First-principles data

cubic TiMnCoGa [F-43m] by DFT-r2SCAN (remark: doubtful) -> lattice parameter a 6.003 Å